{"compound": "molybdenum tungsten carbide MoWC2", "space_group": "Pmc2_1", "system": "(2,2) superlattice", "method": "DFT (PBEsol)", "mean Mo–neighbor distance (6 nearest neighbors) [Å]": 2.189}